Computed values

PET-MAD-S 1.6 (machine-learned potential) run on Ir5GaAl4 in P4/mmm finished: enthalpy of formation = -0.92 eV atom⁻¹
HSE run on SnPbSeTe in C2 finished: enthalpy of formation = -0.41 eV atom⁻¹
PET-OMAD-S (machine-learned potential) run on InGa3S4 in Pm finished: enthalpy of formation = -0.57 eV atom⁻¹
r²SCAN+D3(BJ)-ATM run on Rb2YScS4 in P2/m finished: enthalpy of formation = -2.16 eV atom⁻¹
r²SCAN-L run on MgTa2C in R3m (remark: doubtful: it includes the strain energy of another functional's geometry) finished: enthalpy of formation = -0.33 eV atom⁻¹
r²SCAN+D3(BJ)-ATM run on Sc5AgSe8 in F-43m finished: enthalpy of formation = -1.75 eV atom⁻¹
LDA run on Mg2ZnS2Se in Cmc21 finished: enthalpy of formation = -1.17 eV atom⁻¹
HSE run on Ru2Si3 in P63/mmc finished: enthalpy of formation = -0.38 eV atom⁻¹